Crystal & Case & Theory & Remark & Result \\
\hline
amorphous Si3N4 surface with 4.3 NH2 nm⁻² and 4.3 NH nm⁻² & reaction Mo(CO)6 → MoC6O6(NH2)* (in which the surface's Si-N bond parts, with what it took from the surface in brackets) at a full inhibitor layer of CF3COOH (bound by CF3COOH + NH2* → C2O2F3* + NH3; 3.4 per nm²), 1.16 nm² of surface per supercell & HSE06-D3(BJ)//r2SCAN+rVV10 & not checked against measurements; its edge-sharing tetrahedra may be unusually reactive; one patch of a glass that a learned potential made; the slab has a lower form & ETS relative to the separated reactants 1.82 eV; activation energy Ea referenced to the adsorbed state 2.30 eV; inhibitor-induced shift in transition-state energy (inhibited minus uninhibited surface, each at its best site) 0.94 eV; reaction energy from the separated reactants to the adsorbed products -0.02 eV \\
amorphous HfO2 with 6.7 OH per nm² & reaction [C6H5N]H* + Hf(OtBu)4 → [C6H5N]Hf(OtBu)3* + tBuOH (Hf(OtBu)4 = tetrakis(tert-butoxo)hafnium) at a full inhibitor layer of aniline (bound by aniline + OH* → C6H6N* + H2O; 4.2 per nm²), 1.19 nm² cell & r2SCAN+rVV10 & not checked against measurements; from a constrained structure, not a true saddle; one patch of a glass that a learned potential made; the products lie above the transition state & ETS relative to the separated reactants 1.84 eV \\
clean ruthenium (0001) surface & reaction RuCp2 → C10H9Ru* + H* (by C-H scission; RuCp2 = bis(cyclopentadienyl)ruthenium) at a full inhibitor layer of ethanol (bound by EtOH → C2H5O* + ½ H2; 5.7 per nm²), 1.57 nm² of surface per supercell & optB88-vdW//r2SCAN+rVV10 & not checked against measurements; an unconfirmed saddle; the inhibitors move aside, over an unknown barrier & ETS relative to the separated reactants 0.85 eV; inhibitor-induced shift in transition-state energy (inhibited minus uninhibited surface, each at its best site) 2.41 eV \\
clean tungsten (110) surface & reaction HfCl4 → HfCl3* + Cl* at a full inhibitor layer of hexanethiol (bound by HexSH → C6H13S* + ½ H2; 6.1 per nm²), 1.48 nm² of surface per supercell & rev-vdW-DF2//r2SCAN+rVV10 & not checked against measurements; a higher saddle may lie on the way; the inhibitors move aside, over an unknown barrier; the top may be a constrained point on the way into the layer & ETS relative to the separated reactants 1.87 eV; inhibitor-induced shift in transition-state energy (inhibited minus uninhibited surface, each at its best site) 4.49 eV \\